{"compound": "amorphous In-Ga oxide (In:Ga = 1:1)", "system": "O atom (neighbours Ga at 1.94 Å (which has 4 O), Ga at 2.04 Å (5 O), In at 2.05 Å (3 O); 3.24 Å from the defect) at an O vacancy holding one H (charge 0; as H on metal; the missing O was bonded to 3 Ga; nearest metals Ga at 1.8 Å, In at 2.0 Å, Ga at 2.7 Å, Ga at 3.3 Å and Ga at 3.4 Å)", "method": "r2SCAN meta-GGA", "remark": "not checked against measurements; a learned potential made the glass; this form is never the stable one in HSE06", "¹⁷O Fermi contact term [MHz]": -18.8, "¹⁷O hyperfine coupling Axx (smallest-magnitude principal value) [MHz]": -8.7, "intermediate-magnitude principal component of the oxygen-17 hyperfine interaction [MHz]": -9.1, "principal ¹⁷O hyperfine coupling constant of largest magnitude [MHz]": -38.5}
{"compound": "ZrN", "space_group": "Fm-3m", "system": "free-standing 0.65 nm thick (110) film, 4 atomic layers, 300 K, current along [1-10]", "method": "r2SCAN meta-GGA", "remark": "not checked against measurements; magnetic here, unlike the bulk, perhaps spuriously; functionals differ widely on its moments", "ballistic conductance per unit width [G₀/nm]": 6.53, "Sharvin conductance per unit cross section GSh/A [×10¹⁵ S/m²]": 0.781, "conductance per unit cross section relative to bulk in the ballistic limit": 0.692, "bulk-normalized conductivity (CRTA, same τ as bulk)": 0.375, "majority-spin ballistic conductance fraction G_maj/(G_maj + G_min) [%]": 63}
{"compound": "rutile TiO2", "system": "(001) film strained 25% of the way to the lattice of SnO2, space group I212121, the ideal rutile cell's axes a ≤ b, single domain at 0 K and fixed strain", "method": "DFT (PBEsol)", "remark": "the same calculation in r2SCAN+rVV10 missed its lab check; its symmetry isn't settled; undoped rutile TiO2 comes out much too soft", "orientationally averaged static dielectric constant": 303, "static εr perpendicular to the film surface": 530, "static k-value in the a direction": 189, "static dielectric constant along b": 189, "zero-frequency relative permittivity for E ∥ c": 530}
{"compound": "amorphous Ta₂O₅ with 4.7 OH/nm²", "system": "reaction C5H13O3Si* + H2O → C5H14O3Si + OH* at a full inhibitor layer of trimethoxy(propyl)silane (bound by Si(nPr)(OMe)3 + H* → SiC5H13O2* + CH4O; 1.6 per nm²), lateral cell area 1.27 nm², under 10 Pa of gas", "method": "transition-state theory on optB88-vdW//r2SCAN+rVV10", "remark": "r2SCAN+rVV10 missed its lab check on layers' densities and losses; one patch of a glass that a learned potential made; the slab has a lower form", "Arrhenius activation energy for reaction from the adsorbed state (250 °C) [eV]": 1.03, "common logarithm of the forward reaction rate coefficient (per second, from the adsorbed state) at 250 °C": 1.9, "base-10 logarithm of the reverse rate coefficient in s⁻¹ at 250 °C": 5.9, "kB T² d ln k_des/dT for the gaseous product at 250 °C [eV]": 1.62, "common logarithm of k_des in s⁻¹ for the volatile product at 250 °C": 4.4, "log10 of the reaction probability at 250 °C": -10.9}
{"compound": "amorphous In-Ga-Zn oxide (In:Ga:Zn = 1:1:2)", "system": "O atom (bonded to 1 In, 2 Ga and 1 Zn; 3.41 Å from the defect) at an O vacancy (charge 0; the missing O was bonded to 2 In and 1 Ga; nearest metals In at 2.0 Å, In at 2.4 Å, Ga at 2.6 Å, Zn at 3.1 Å and In at 3.8 Å)", "method": "r2SCAN meta-GGA", "remark": "not checked against measurements; a learned potential made the glass; with the core hole its sign may differ", "initial-state O 1s core-level binding energy shift relative to the O average in the defect-free film [eV]": 0.73, "initial-state ΔBE(O 1s) vs. the same atom without the defect [eV]": 0.14}
{"compound": "amorphous InGaZnO₄ generated with a cooling rate of 270 K/ps", "system": "O atom (bonded to 2 In and 1 Ga; 3.56 Å from the defect) at interstitial H (charge -1; as a hydroxyl; nearest metals Zn at 2.6 Å, In at 2.6 Å, In at 2.7 Å, Ga at 3.0 Å and In at 3.4 Å)", "method": "HSE06 on r2SCAN geometries", "remark": "such values missed their lab check; a learned potential made the glass; metals trap two of the electrons, and in HSE06 such forms are almost never as stable as charge +1", "¹⁷O C_Q [MHz]": 5.85}
{"compound": "rhombohedral LaAlO₃", "system": "aluminum–oxygen divacancy, in the q = -1 charge state", "method": "r2SCAN meta-GGA", "mean QTAIM charge q(O) of 4 atoms 2.2 Å from the centre of the defect [e]": -1.45, "mean QTAIM charge q(La) of 2 atoms 2.8 Å from the centre of the defect [e]": 2.13, "mean QTAIM charge q(La) of 2 atoms 2.9 Å from the centre of the defect [e]": 2.13, "Bader charge on a single O atom at 3.0 Å from the defect centre [e]": -1.45, "Bader charge on a single Al atom at 3.0 Å from the defect centre [e]": 2.48, "mean QTAIM charge q(O) of 3 atoms 3.2 Å from the centre of the defect [e]": -1.57}
{"compound": "CH₃CHCH₃* dissociation to CH₃CHCH₂* + H* on the (110) face of the γ phase of TiAl, Al-terminated", "method": "RPBE//rev-vdW-DF2", "remark": "not checked against measurements", "reaction energy at infinite separation of the adsorbed species [eV]": 0.10}
{"compound": "TiN(100) (clean surface)", "system": "reaction C2H5O* + H2 → EtOH + H* at a full inhibitor layer of ethanol (bound by EtOH → C2H5O* + ½ H2; 6.7 per nm²), lateral cell area 1.78 nm², under 10 Pa of gas", "method": "transition-state theory on rev-vdW-DF2//r2SCAN+rVV10", "remark": "r2SCAN+rVV10 missed its lab check on layers' densities and losses; with estimated vibrations", "log10 of the net rate per site in s⁻¹ at 150 °C, ignoring competing reactions": -16.4, "log10 of the net rate per site in s⁻¹ at 250 °C, ignoring competing reactions": -11.8, "log10 of the net rate per site in s⁻¹ at 350 °C, ignoring competing reactions": -8.7, "log10 of the net rate per site in s⁻¹ at 450 °C, ignoring competing reactions": -6.5}
{"compound": "monoclinic HfO₂", "system": "Ni-for-Hf substitution, total magnetic moment 2 μB for q = -2 and 1 μB for q = -3", "method": "DD-r2SCAN", "transition level ε(2-/3-) measured from the VBM [eV]": 6.24, "transition level ε(2-/3-) measured down from the CBM [eV]": 0.34}
{"compound": "the gas-phase dissociative electron attachment e⁻ + WClBr4 → WBr4⁻ + Cl", "method": "PBE0-D3(BJ)//ωB97X-D3(BJ)", "remark": "not checked against measurements", "thermochemical onset at 0 K [eV]": 0.44}
{"compound": "gas-phase reaction cyclo[C(CH2CH3)CH2CH2CH2CH] → cyclo[C(CH2CH3)CHCH2CHCH] + H2", "method": "ωB97M-V//PBE0-D3(BJ)", "remark": "not checked against measurements", "reaction enthalpy at 298 K [kJ mol⁻¹]": 106.0}
{"compound": "reaction 37/2 Mo(s) + Mo(C6H6)(CO)3(g) → 9 Mo2C(s) + 3/2 MoO2(s) + 3 H2(g)", "method": "RPBE//rev-vdW-DF2", "remark": "this method missed its lab check, putting depositions too far uphill", "reaction energy (electronic) [eV]": -5.99, "reaction Gibbs energy at 200 °C with all gaseous species at partial pressures of 1 bar [eV]": -7.31, "reaction Gibbs energy at 300 °C with all gaseous species at partial pressures of 1 bar [eV]": -7.40, "reaction Gibbs energy at 400 °C with all gaseous species at partial pressures of 1 bar [eV]": -7.50}
{"compound": "NiCl2(10-14)", "system": "reaction NiI* + Cl* → Ni vacancy + NiClI(g) at a top Ni atom (originally bonded to 5 Cl), 1.44 nm² cell", "method": "rev-vdW-DF2//r2SCAN+rVV10", "remark": "not checked against measurements", "E_des of the etch product [eV]": 2.74}
{"compound": "amorphous In-Ga-Zn oxide (In:Ga:Zn = 4:1:1)", "system": "O atom (bonded to 4 In; 2.48 Å from the defect) at an O vacancy (charge +2; the missing O was bonded to 3 In and 1 Ga; nearest metals Ga at 1.6 Å, In at 2.1 Å, In at 2.5 Å, In at 2.8 Å and In at 3.3 Å)", "method": "HSE06 on r2SCAN geometries", "remark": "such values missed their lab check; a learned potential made the glass", "¹⁷O C_Q [MHz]": 2.62}
{"compound": "amorphous TiO₂ with 4.1 OH/nm²", "system": "HfCl4 adsorbed on a full inhibitor layer of acetylacetone (enol) (bound by Hacac + OH* → C5H7O2* + H2O; 2.0 per nm²), less one molecule per cell,, lateral cell area 1.46 nm², under 10 Pa of gas", "method": "transition-state theory on ωB97M-V//r2SCAN+rVV10", "remark": "not checked against measurements; a better pose may have been missed; one patch of a glass that a learned potential made; with estimated vibrations", "common logarithm of the fraction of sites occupied by the intact molecule at equilibrium at 250 °C, disregarding reactions": 0.0}